DFT results

With DFT-PBE, we obtain for the (010) facet of W$_{2}$MoN$_{3}$ (tungsten molybdenum nitride) (Cm, #8) (8.6 Å thick layer) a γ$_{surf}$ of 1.74 J/m2.

Calculations on the (11-20) facet of ordered In$_{0.25}$Ga$_{0.5}$Sc$_{0.25}$N (P3m1, #156) (8.4 Å thick layer) with DFT-HSE06 yield a calculated E$_{g}$ (direct) of 2.430 eV.

With DFT-PBE, we obtain for a neutral Sb vacancy (next to 1 Al, 1 Ga and 2 In) in In4GaAlSb6 (Pm) (24-atom cell, from the pure elements) a defect formation enthalpy ΔH$_{f}$ of 2.28 eV.

Calculations on the (110) facet of ordered Sn$_{0.5}$Si$_{0.5}$O$_{2}$ (C222$_{1}$, #20) (5.3 Å thick layer) with revPBE+D3(BJ) (remark: doubtful: it includes the strain energy of another functional's geometry) yield a γ$_{surf}$ of 0.54 J/m2.

Calculations on the (11-20) facet of ordered Hg$_{0.5}$Zn$_{0.5}$S$_{0.5}$Se$_{0.5}$ (P3m1, #156) (4.0 Å thick layer) with DFT-HSE06 yield a calculated band gap of 2.94 eV.

Calculations on In substituting for Mo (12-fold site) in Ta2Mo2S5Te3 (Cm) (25% In) with PBE+D3(BJ) yield a cell length a of 27.10 angstrom, a cell parameter along the b axis of 3.293 angstrom, a c-axis length of 5.788 angstrom, a doped-site bond distance d$_{avg}$, averaged over the 2 nearest neighbours of 2.554 angstrom and a ΔV$_{atom}$/V$_{atom}$ of 3.148 %.

Calculations on the (11-20) facet of B$_{2}$NP (R3m, #160) (7.3 Å thick layer) with DFT-PBE yield a γ$_{surf}$ of 0.48 J/m2.

With DFT-PBEsol, we obtain for Sn$_{2}$Si$_{2}$CGe$_{3}$ (R3m, #160) a density of states N(E) averaged over approximately E$_{F}$ ± 0.4 eV of 0.111 states/eV per atom.